Calculated properties

At the r2SCAN meta-GGA level, MoRu (11-20) [P-6m2, #187] (t_film = 8.3 Å) shows a work function of 4.2 eV.

At the HSE06@PBE level, ordered MgCl0.5Br1.5 [P2/m, #10] shows a calculated band-gap energy of 5.8 eV.